Within DFT (r2SCAN), cubic perovskite CaNiH₃ is found to have a transport spin polarisation P_t (negative for minority spin) of 0.0 %.
Within r2SCAN+rVV10, SrHg₂ (space group #191) is found to have a transport spin polarisation P_t (negative for minority spin) of 0.0 %, a square root of the Fermi-surface average of v_F² of 6.43 10⁵ m/s, a smallest principal value of the plasma frequency tensor of 4.41 eV, a ρ_0λ of 16.9 10⁻¹⁶ Ω m², a ρλ along the best axis of 16.5 10⁻¹⁶ Ω m² and a (ρλ)_max (worst axis) of 17.1 10⁻¹⁶ Ω m².
Cu₂PdGa (space group #216) was studied in DFT (PBE), where its transport spin polarisation P_t (negative for minority spin) equals 0.0 %.
Within DFT (r2SCAN), TlSiP (space group #164) is found to have a transport spin polarisation P_t (negative for minority spin) of 0.0 %, a smallest principal value of the plasma frequency tensor of 0.75 eV, a ħω_p (largest principal component) of 4.62 eV, a ρ_0λ of 25.5 10⁻¹⁶ Ω m², a ρλ along the best axis of 17.4 10⁻¹⁶ Ω m² and a (ρλ)_max (worst axis) of 407.9 10⁻¹⁶ Ω m².
CsRhPt₃P₂ (space group #129) was studied in DFT (r2SCAN), where its transport spin polarisation P_t (negative for minority spin) equals 0.0 %, its smallest principal value of the plasma frequency tensor equals 0.38 eV, its ħω_p (largest principal component) equals 3.79 eV, its ρ_0λ equals 27.9 10⁻¹⁶ Ω m², its ρλ along the best axis equals 18.8 10⁻¹⁶ Ω m² and its square root of the Fermi-surface average of v_F² equals 4.97 10⁵ m/s.
Zr₅AlSb₂ (space group #140) was studied in r2SCAN+rVV10, where its transport spin polarisation P_t (negative for minority spin) equals 0.0 %, its square root of the Fermi-surface average of v_F² equals 3.49 10⁵ m/s, its smallest principal value of the plasma frequency tensor equals 1.88 eV, its ρ_0λ equals 24.8 10⁻¹⁶ Ω m², its ρλ along the best axis equals 13.2 10⁻¹⁶ Ω m² and its (ρλ)_max (worst axis) equals 44.0 10⁻¹⁶ Ω m².
Within DFT (r2SCAN), Ba₂Ni₃P₃H (space group #123) is found to have a transport spin polarisation P_t (negative for minority spin) of 0.0 %, a smallest principal value of the plasma frequency tensor of 0.31 eV, a ħω_p (largest principal component) of 5.10 eV, a ρ_0λ of 14.0 10⁻¹⁶ Ω m², a ρλ along the best axis of 9.4 10⁻¹⁶ Ω m² and a square root of the Fermi-surface average of v_F² of 4.70 10⁵ m/s.
La₆Ge₂I₃Br₄ (space group #12) was studied in r2SCAN+rVV10, where its transport spin polarisation P_t (negative for minority spin) equals 0.0 %, its square root of the Fermi-surface average of v_F² equals 3.40 10⁵ m/s, its smallest principal value of the plasma frequency tensor equals 0.62 eV, its ρ_0λ equals 60.8 10⁻¹⁶ Ω m², its ρλ along the best axis equals 23.6 10⁻¹⁶ Ω m² and its (ρλ)_max (worst axis) equals 347.4 10⁻¹⁶ Ω m².
Within DFT (r2SCAN), YOsB₂ (space group #62) is found to have a transport spin polarisation P_t (negative for minority spin) of 0.0 %, a smallest principal value of the plasma frequency tensor of 1.62 eV, a ħω_p (largest principal component) of 1.99 eV, a ρ_0λ of 33.7 10⁻¹⁶ Ω m², a ρλ along the best axis of 30.0 10⁻¹⁶ Ω m² and a (ρλ)_max (worst axis) of 39.0 10⁻¹⁶ Ω m².
Within DFT (r2SCAN), D022 TaAl₃ is found to have a transport spin polarisation P_t (negative for minority spin) of 0.0 %, a smallest principal value of the plasma frequency tensor of 1.86 eV, a ħω_p (largest principal component) of 1.92 eV, a ρ_0λ of 58.5 10⁻¹⁶ Ω m², a ρλ along the best axis of 50.8 10⁻¹⁶ Ω m² and a (ρλ)_max (worst axis) of 63.3 10⁻¹⁶ Ω m².
Mo2BC (space group Cmcm) was studied in r2SCAN+rVV10, where its transport spin polarisation P_t (negative for minority spin) equals 0.0 %, its square root of the Fermi-surface average of v_F² equals 5.11 10⁵ m/s, its smallest principal value of the plasma frequency tensor equals 3.15 eV, its ρ_0λ equals 11.3 10⁻¹⁶ Ω m², its ρλ along the best axis equals 8.8 10⁻¹⁶ Ω m² and its (ρλ)_max (worst axis) equals 23.7 10⁻¹⁶ Ω m².
Within r2SCAN+rVV10, CsPd₅SnS₂ (space group #123) is found to have a transport spin polarisation P_t (negative for minority spin) of 0.0 %, a square root of the Fermi-surface average of v_F² of 3.22 10⁵ m/s, a smallest principal value of the plasma frequency tensor of 0.74 eV, a ρ_0λ of 30.4 10⁻¹⁶ Ω m², a ρλ along the best axis of 21.2 10⁻¹⁶ Ω m² and a (ρλ)_max (worst axis) of 215.7 10⁻¹⁶ Ω m².
CaPaP₂ (space group #166) was studied in DFT (r2SCAN), where its transport spin polarisation P_t (negative for minority spin) equals 0.0 %, its smallest principal value of the plasma frequency tensor equals 1.40 eV, its ħω_p (largest principal component) equals 1.52 eV, its ρ_0λ equals 50.1 10⁻¹⁶ Ω m², its ρλ along the best axis equals 48.9 10⁻¹⁶ Ω m² and its (ρλ)_max (worst axis) equals 52.7 10⁻¹⁶ Ω m².
Within DFT (r2SCAN), KYNi₃As₃O (space group #129) is found to have a transport spin polarisation P_t (negative for minority spin) of 0.0 %, a smallest principal value of the plasma frequency tensor of 0.17 eV, a ħω_p (largest principal component) of 5.30 eV, a ρ_0λ of 14.1 10⁻¹⁶ Ω m², a ρλ along the best axis of 9.4 10⁻¹⁶ Ω m² and a square root of the Fermi-surface average of v_F² of 5.32 10⁵ m/s.
Within r2SCAN+rVV10, Ca₃In₄N₃ (space group #139) is found to have a transport spin polarisation P_t (negative for minority spin) of 0.0 %, a square root of the Fermi-surface average of v_F² of 11.23 10⁵ m/s, a smallest principal value of the plasma frequency tensor of 1.88 eV, a ρ_0λ of 19.7 10⁻¹⁶ Ω m², a ρλ along the best axis of 14.0 10⁻¹⁶ Ω m² and a (ρλ)_max (worst axis) of 107.8 10⁻¹⁶ Ω m².
Within DFT (r2SCAN), TbCrC₂ (space group #62) is found to have a transport spin polarisation P_t (negative for minority spin) of 0.0 %, a smallest principal value of the plasma frequency tensor of 2.33 eV, a ħω_p (largest principal component) of 2.55 eV, a ρ_0λ of 26.7 10⁻¹⁶ Ω m², a ρλ along the best axis of 23.6 10⁻¹⁶ Ω m² and a (ρλ)_max (worst axis) of 32.1 10⁻¹⁶ Ω m².
Within r2SCAN+rVV10, CaSc₃Zn₈ (space group #47) is found to have a transport spin polarisation P_t (negative for minority spin) of 0.0 %, a square root of the Fermi-surface average of v_F² of 5.19 10⁵ m/s, a smallest principal value of the plasma frequency tensor of 2.86 eV, a ρ_0λ of 13.6 10⁻¹⁶ Ω m², a ρλ along the best axis of 8.7 10⁻¹⁶ Ω m² and a (ρλ)_max (worst axis) of 29.1 10⁻¹⁶ Ω m².
Within r2SCAN+rVV10, Nb₂CAs MAX phase (space group #194) is found to have a transport spin polarisation P_t (negative for minority spin) of 0.0 %, a square root of the Fermi-surface average of v_F² of 6.74 10⁵ m/s, a smallest principal value of the plasma frequency tensor of 4.85 eV, a ρ_0λ of 12.7 10⁻¹⁶ Ω m², a ρλ along the best axis of 10.7 10⁻¹⁶ Ω m² and a (ρλ)_max (worst axis) of 14.0 10⁻¹⁶ Ω m².
Within DFT (r2SCAN), La₂C₂I (space group #15) is found to have a transport spin polarisation P_t (negative for minority spin) of 0.0 %, a smallest principal value of the plasma frequency tensor of 0.51 eV, a ħω_p (largest principal component) of 4.16 eV, a ρ_0λ of 38.2 10⁻¹⁶ Ω m², a ρλ along the best axis of 17.0 10⁻¹⁶ Ω m² and a (ρλ)_max (worst axis) of 455.4 10⁻¹⁶ Ω m².
Within DFT (r2SCAN), YScIr (space group #62) is found to have a transport spin polarisation P_t (negative for minority spin) of 0.0 %, a smallest principal value of the plasma frequency tensor of 1.82 eV, a ħω_p (largest principal component) of 2.20 eV, a ρ_0λ of 29.0 10⁻¹⁶ Ω m², a ρλ along the best axis of 25.2 10⁻¹⁶ Ω m² and a (ρλ)_max (worst axis) of 34.6 10⁻¹⁶ Ω m².
KBaAu4 (space group P6/mmm) was studied in r2SCAN+rVV10, where its transport spin polarisation P_t (negative for minority spin) equals 0.0 %, its square root of the Fermi-surface average of v_F² equals 9.27 10⁵ m/s, its smallest principal value of the plasma frequency tensor equals 2.81 eV, its ρ_0λ equals 26.6 10⁻¹⁶ Ω m², its ρλ along the best axis equals 21.2 10⁻¹⁶ Ω m² and its (ρλ)_max (worst axis) equals 54.7 10⁻¹⁶ Ω m².
Pt₂Te₃ (space group #166) was studied in r2SCAN+rVV10, where its transport spin polarisation P_t (negative for minority spin) equals 0.0 %, its square root of the Fermi-surface average of v_F² equals 6.79 10⁵ m/s, its smallest principal value of the plasma frequency tensor equals 2.33 eV, its ρ_0λ equals 27.0 10⁻¹⁶ Ω m², its ρλ along the best axis equals 21.0 10⁻¹⁶ Ω m² and its (ρλ)_max (worst axis) equals 63.0 10⁻¹⁶ Ω m².
Sr₃Hg₁₁Te₂ (space group #166) was studied in r2SCAN+rVV10, where its transport spin polarisation P_t (negative for minority spin) equals 0.0 %, its square root of the Fermi-surface average of v_F² equals 8.70 10⁵ m/s, its smallest principal value of the plasma frequency tensor equals 0.53 eV, its ρ_0λ equals 27.3 10⁻¹⁶ Ω m², its ρλ along the best axis equals 18.4 10⁻¹⁶ Ω m² and its (ρλ)_max (worst axis) equals 881.7 10⁻¹⁶ Ω m².
Within DFT (r2SCAN), beta-PdBi₂ is found to have a transport spin polarisation P_t (negative for minority spin) of 0.0 %, a smallest principal value of the plasma frequency tensor of 5.49 eV, a ħω_p (largest principal component) of 6.63 eV, a ρ_0λ of 12.6 10⁻¹⁶ Ω m², a ρλ along the best axis of 11.8 10⁻¹⁶ Ω m² and a (ρλ)_max (worst axis) of 14.7 10⁻¹⁶ Ω m².
Nb2V3Ga (space group Amm2) was studied in DFT (r2SCAN), where its transport spin polarisation P_t (negative for minority spin) equals 0.0 %, its smallest principal value of the plasma frequency tensor equals 1.58 eV, its ħω_p (largest principal component) equals 2.87 eV, its ρ_0λ equals 23.0 10⁻¹⁶ Ω m², its ρλ along the best axis equals 14.7 10⁻¹⁶ Ω m² and its (ρλ)_max (worst axis) equals 43.5 10⁻¹⁶ Ω m².
Ca2Tl9N (space group P-3m1) was studied in r2SCAN+rVV10, where its transport spin polarisation P_t (negative for minority spin) equals 0.0 %, its square root of the Fermi-surface average of v_F² equals 6.81 10⁵ m/s, its smallest principal value of the plasma frequency tensor equals 1.46 eV, its ρ_0λ equals 20.3 10⁻¹⁶ Ω m², its ρλ along the best axis equals 14.4 10⁻¹⁶ Ω m² and its (ρλ)_max (worst axis) equals 104.9 10⁻¹⁶ Ω m².
Within DFT (r2SCAN), Lu₄Ir₂Sb₃ (space group #164) is found to have a transport spin polarisation P_t (negative for minority spin) of -35 %, a smallest principal value of the plasma frequency tensor of 1.59 eV, a ħω_p (largest principal component) of 2.49 eV, a ρ_0λ of 43.6 10⁻¹⁶ Ω m², a ρλ along the best axis of 33.8 10⁻¹⁶ Ω m² and a (ρλ)_max (worst axis) of 104.6 10⁻¹⁶ Ω m².
SrPdTl₂ (space group #63) was studied in DFT (r2SCAN), where its transport spin polarisation P_t (negative for minority spin) equals 0.0 %.
La₂CuGe₆ (space group #38) was studied in DFT (r2SCAN), where its transport spin polarisation P_t (negative for minority spin) equals 0.0 %, its smallest principal value of the plasma frequency tensor equals 2.26 eV, its ħω_p (largest principal component) equals 4.19 eV, its ρ_0λ equals 26.7 10⁻¹⁶ Ω m², its ρλ along the best axis equals 20.4 10⁻¹⁶ Ω m² and its (ρλ)_max (worst axis) equals 48.3 10⁻¹⁶ Ω m².
Within DFT (r2SCAN), Ti₂Os (space group #164) is found to have a transport spin polarisation P_t (negative for minority spin) of 0.0 %.
Within r2SCAN+rVV10, LaLuBiO2 (space group C2/m) is found to have a transport spin polarisation P_t (negative for minority spin) of 0.0 %, a square root of the Fermi-surface average of v_F² of 10.47 10⁵ m/s, a ρ_0λ of 27.1 10⁻¹⁶ Ω m², a ρλ along the best axis of 18.1 10⁻¹⁶ Ω m², a ħω_p (max) of 5.41 eV and a ratio of the largest to the intermediate principal plasma frequency of 1.0.
NdOs₂Ir₂B₄ (space group #81) was studied in r2SCAN+rVV10, where its transport spin polarisation P_t (negative for minority spin) equals 0.0 %, its square root of the Fermi-surface average of v_F² equals 3.20 10⁵ m/s, its smallest principal value of the plasma frequency tensor equals 1.22 eV, its ρ_0λ equals 29.2 10⁻¹⁶ Ω m², its ρλ along the best axis equals 12.4 10⁻¹⁶ Ω m² and its (ρλ)_max (worst axis) equals 91.7 10⁻¹⁶ Ω m².